lead zirconate (#55), +3% biaxial strain in (001), no Poisson relaxation by PBEsol => hole mass (harmonic mean over directions) 0.716 m_e, energy relative to the unstrained cell 20.39 meV/atom, mean in-plane stress, positive in tension 6.763 GPa
scandium pyrogermanate (#15) by r²SCAN (remark: doubtful) => hole mass (harmonic mean over directions) 3.223 m_e
C20H10I8O4 (#2) by LDA (remark: doubtful) => hole mass (harmonic mean over directions) 1.815 m_e
Ag3PS4 (I-42m) by TASK => hole mass (harmonic mean over directions) 0.751 m_e
ordered Mg0.5Zn0.5Se (#122) by MS1 => hole mass (harmonic mean over directions) 0.429 m_e
strontium metasilicate (#221) by rSCAN (remark: doubtful) => hole mass (harmonic mean over directions) 0.917 m_e
Pb4CdS2Se3 (#166), lattice parameters set to Pb4MgS2Se3 values by PBEsol (remark: doubtful: the gap is so narrow that the bands may be inverted) => hole mass (harmonic mean over directions) 0.159 m_e
Mg3Hg2S4Se (#119) by v2-sregTM => hole mass (harmonic mean over directions) 0.490 m_e
Cs2YScSe4 (#164) by PBEsol => hole mass (harmonic mean over directions) 0.507 m_e, shear modulus (Hill average) 23.59 GPa, Young's modulus (Hill average) 59.17 GPa, elastic constant C11 67.01 GPa, elastic constant C12 24.87 GPa
Be4Zn2Se5Te (P3m1) by r²SCAN => hole mass (harmonic mean over directions) 0.383 m_e
Pb3O4 (Pbam), +0.5% uniaxial strain along [100] by r²SCAN => hole mass (harmonic mean over directions) 0.562 m_e, energy relative to the unstrained cell 0.067 meV/atom, uniaxial stress, positive in tension 0.247 GPa
β-Mg2P2O7 (C2/m) by LDA => hole mass (harmonic mean over directions) 2.137 m_e